When Cd<sub>2</sub>SSe (P4/mmm, No. 123) is calculated with PET-MAD-S 1.6 (machine-learned potential), the cell volume per atom is 21.6 Å^3/atom.
When Ag<sub>2</sub>Ge<sub>2</sub>O<sub>3</sub> (R-3m, No. 166) (P = 3 GPa) is calculated with DFT (PBEsol) (remark: without LO-TO splitting), the highest optical phonon frequency at Γ is 670 cm-1.
When cadmoselite (CdSe) (-3% axial strain in the [0001] direction) is calculated with bond-order (force field), the lowest optical phonon frequency at Γ (imaginary shown as negative) is 61.93 cm-1.
When PbSi<sub>3</sub>C<sub>4</sub> (P3m1, No. 156) (-0.75% axial strain in the [11-20] direction) is calculated with MACE-MPA-0 (machine-learned potential), the lowest optical phonon frequency at Γ (imaginary shown as negative) is 91.41 cm-1.
When TaC (P6<sub>3</sub>/mmc, No. 194) (relaxed from the NiAs structure type) is calculated with r²SCAN+rVV10, the heat of formation is -0.40 eV atom⁻¹. Experiment gives TaC (NaCl type, Fm-3m) a formation enthalpy of -34.2 kcal/mol (298 K).
We ran DFT (PBEsol) on MoN (P63/mmc) and found that its unit-cell parameter a is 2.833 Å, its unit-cell edge length c is 11.31 Å, its crystallographic density D<sub>x</sub> is 9.291 g/cm^3 and its nearest-neighbor distance averaged over all atoms is 2.147 Å. In the lab, MoN (hexagonal) shows a density of 9.2 g/cm³ (298 K).
We ran DFT (PBE) on tetragonal YMn4C4 (P4_2/nmc) and found that its cell volume per atom is 9.3 Å^3/atom.
We ran GFN1-xTB (tight binding) on SnSi<sub>2</sub> (P6/mmm, No. 191) (remark: doubtful: it relaxed to a cell whose proportions differ from the given one's by over 8%) and found that its total energy with respect to the Imm2 structure is 102.4 meV per atom.